First-principles data

## LuYO4 (lutetium yttrium oxide) (No. 8), (010) slab, 5.4 Å film
HSE06 results
electron affinity (EA): 1.27 eV

## CaHOF(100) surface (No. 31), 5.3 Å film
r²SCAN+rVV10 results
electron affinity (EA): 1.09 eV

## orthorhombic BeSiN2(010) surface, 14.4 Å film
PBEsol results
electron affinity (EA): 3.06 eV

## Cd2Zn3S2Se3(100) surface (No. 44), 4.0 Å film
HISS results
electron affinity (EA): 3.15 eV

## In4AlP2Sb3(010) surface (No. 44), 8.8 Å film
HISS+SOC results
electron affinity (EA): 3.81 eV

## RbScS2 (rubidium scandium sulfide) (No. 166), (11-20) slab, 5.7 Å film
WC results
electron affinity (EA): 2.41 eV

## MgHfO3 (magnesium hafnium oxide) (No. 148), (10-11) slab, 17.5 Å film
WC results
electron affinity (EA): 2.28 eV

## SrCa3Ge2 (strontium calcium germanide) (No. 26), (110) slab, 8.5 Å film
PBEsol results
electron affinity (EA): 2.39 eV

## NaBH4(001) surface (No. 137), 11.6 Å film
HSE06 results
electron affinity (EA): 0.71 eV

## Pb2CdSe3 (lead cadmium selenide) (No. 164), (10-10) slab, 10.9 Å film
mBEEF results
electron affinity (EA): 4.11 eV

## α-Fe2O3(11-20) surface, 9.4 Å film
HSEsol results
electron affinity (EA): 5.67 eV
lab value: Fe2O3 (α, R-3c): electron affinity = 4.5 eV

## Y3Sc2InN6 (yttrium scandium indium nitride) (No. 12), (100) slab, 10.0 Å film
TM results
electron affinity (EA): 2.37 eV

## Ca2ScSbO6 (P21/c), (010) surface, 8.5 Å film
HSE06 results
electron affinity (EA): 3.16 eV

## Ba2SeTe (R-3m), (11-20) surface, 14.3 Å film
PBEsol+D3 results
electron affinity (EA): 1.76 eV

## Li2NiO2 (P-3m1), (0001) surface, 9.9 Å film
PBEsol+U results
electron affinity (EA): 0.40 eV

## LiBaInCl6 (lithium barium indium chloride) (No. 149), (11-20) slab, 6.6 Å film
r²SCAN+SOC results
electron affinity (EA): 3.84 eV